DFT results

When the band of the torsion of CH3 bonded to N (mixed with the skeletal bend at Si bonded to two C, N and O; skeletal bend at Si bonded to four O; 2 modes per cell) at the reacting site after the step O-H* + SiMe3(NMe2) → O-SiMe2(NMe2)* + CH4 on amorphous SiO2 with a surface OH density of 4.1 nm⁻² (1.5 nm² supercell) is calculated with r2SCAN+rVV10 (remark: not checked against measurements; one small patch, and a learned potential made the glass; noisy force constants; the product may have lower forms; less sure, as it couples to atoms that were held), the IR intensity per cell from the dynamic dipole normal to the surface is 1.0 km/mol.
When the band of the rock of SiH3 bonded to Ge (4 modes per cell) at the reacting site after the step Si2H6(g) → SiH3* + SiH3* (at two bonded surface atoms (bare Ge and bare Ge)) on otherwise hydrogen-terminated Si(110) surface (1.3 nm² supercell) is calculated with r2SCAN+rVV10 (remark: not checked against measurements; this method's intensities are noisy on Si and Ge, and weak ones by twofold or more; the product may have lower forms), the IR intensity per cell from the dynamic dipole normal to the surface is 2.4 km/mol.